Computed values

InPd$_{12}$Sb$_3$ [P4/mmm], neutral indium on the palladium site (site 3 of 5), 32 atoms per supercell, pure elements as reference
functional: r²SCAN
formation energy: 1.30 eV

tetragonal tungsten trioxide [P4/nmm], iron dopant on a tungsten site, dopant: Fe, 25%
functional: r²SCAN
remark: doubtful: two programs disagree under PBEsol
reflectance at 589 nm: 23.76 %
refractive index at 589 nm: 2.638
extinction coefficient at 589 nm: 0.779
refractive index at 193 nm: 0.856
extinction coefficient at 193 nm: 1.506

IrZrP [P31m], nickel dopant on an iridium site, substitution level 1/9
functional: r2SCAN+rVV10
density of states within about 0.4 eV of the Fermi level: 0.472 states/eV per atom

ordered Hf$_{0.75}$Ti$_{0.25}$N [Cmmm], neutral vacancy on the titanium sublattice, 32 atoms per supercell, pure elements as reference
functional: PET-OMat-S (machine-learned potential)
formation energy: 1.96 eV

PbSi$_2$C$_3$ [P3m1], phosphorus dopant on a silicon site (site 1 of 4), substitution level 1/12
functional: r²SCAN
lattice constant a: 3.276 Å
lattice constant c: 16.44 Å
mean distance from the doped site to its 4 nearest neighbours: 1.881 Å
change in volume per atom: -0.439 %

ordered MoS$_{0.5}$Se$_{1.5}$, two-dimensional crystal
functional: OFR2
remark: doubtful
electron affinity: 4.15 eV

Ir$_2$NbTiY [I$\bar{4}$m2], (100) surface plane, 6.5 Å thick film
functional: DFT-LDA
remark: doubtful: it includes the strain energy of another functional's geometry
surface energy: 2.17 J/m2

LaCuIn [P31m], Mg substituting for In, 1 in 9
functional: HSE
density of states within about 0.4 eV of the Fermi level: 0.549 states/eV per atom

VHf$_4$N$_4$ [I4/m], (110) surface plane, 9.8 Å thick film
functional: HSE
remark: doubtful: it includes the strain energy of another functional's geometry
surface energy: 2.85 J/m2

VTiZr$_2$S$_8$ [P$\bar{3}$m1], neutral titanium on the zirconium site, 36-atom host supercell
functional: rVV10
net spin moment of the cell: 3 μB

Cu$_2$AsCl [P3m1], (11$\bar{2}$0) surface plane, 8.3 Å thick film
functional: r²SCAN
surface energy: 0.16 J/m2

PdBaO$_3$ [C2/m], (100) surface plane, 19.5 Å thick film
functional: MS0
ionization potential: 4.01 eV

Pt$_2$YBaP$_2$ [P$\bar{3}$m1], (11$\bar{2}$0) surface plane, 4.1 Å thick film
functional: HSE
remark: doubtful: it includes the strain energy of another functional's geometry
surface energy: 1.08 J/m2

ordered Ge$_{0.6}$Si$_{0.4}$ [Imm2], neutral silicon interstitial, Ge-rich case, periodic cell with 30 atoms
functional: r²SCAN
remark: doubtful
formation energy: 4.38 eV

Se, (001) film, about 11 Å thick, with S for the outermost Se
functional: r2SCAN+D3(BJ)
density of states within about 0.2 eV of the Fermi level: 0.270 states/eV per atom

MnCo2Al4 [R-3m], neutral Al vacancy (10-fold site), 42-atom cell
functional: r²SCAN
density of states within about 0.4 eV of the Fermi level: 0.427 states/eV per atom
spin polarisation near the Fermi level: -6.92 %
net spin moment of the cell: 2.63 μB
largest spin moment on one atom: 3.356 μB

Co$_7$Ti$_6$ [R$\bar{3}$m]
functional: r²SCAN
remark: doubtful
formation energy: -0.25 eV/atom

Ni$_2$KTe$_2$ [Fmmm]
functional: r²SCAN
volume: 23.9 Å³/atom

Au$_3$Mg$_5$ [I4/mcm], zinc dopant on a gold site (next to 10 Mg), dopant: Zn, 5.56%
functional: r²SCAN
density of states within about 0.4 eV of the Fermi level: 0.246 states/eV per atom

In$_4$RbI$_5$ [I4/m], (100) surface plane, 10.9 Å thick film
functional: TASK
calculated band gap: 3.63 eV

Hf$_5$C$_4$N [C2/m], (100) surface plane, 9.4 Å thick film
functional: HSE
remark: doubtful: it includes the strain energy of another functional's geometry
surface energy: 4.43 J/m2

InNi$_2$Mg [P6$_3$/mmc], (10$\bar{1}$0) surface plane, 11.1 Å thick film
functional: HSEsol
calculated band gap: 0.00 eV

Al$_4$Si [I4/m], (101) surface plane, 13.5 Å thick film
functional: GGA-PBEsol
remark: doubtful
density of states within about 0.2 eV of the Fermi level: 0.371 states/eV per atom

ZnRu$_6$Ti$_5$ [Immm], neutral zinc on the titanium site (site 1 of 3), 24 atoms per supercell, pure elements as reference
functional: r²SCAN
formation energy: 1.74 eV